Calculated properties

ZnGa<sub>2</sub>Se<sub>2</sub>S<sub>2</sub> [C2], at 600 K / DFT (r2SCAN) / lattice thermal conductivity along the a axis within a single 100 nm grain 2.6 W m⁻¹ K⁻¹ / lattice thermal conductivity along the b axis within a single 100 nm grain 3.4 W m⁻¹ K⁻¹ / lattice contribution to the thermal conductivity along c within one grain of size 100 nm 2.6 W m⁻¹ K⁻¹
Cu<sub>2</sub>HfTe<sub>3</sub> [C2/m], at 300 K / DFT (r2SCAN) / lattice thermal conductivity along the a axis within a single 100 nm grain 1.2 W m⁻¹ K⁻¹ / lattice thermal conductivity along the b axis within a single 100 nm grain 2.2 W m⁻¹ K⁻¹ / lattice contribution to the thermal conductivity along c within one grain of size 100 nm 0.93 W m⁻¹ K⁻¹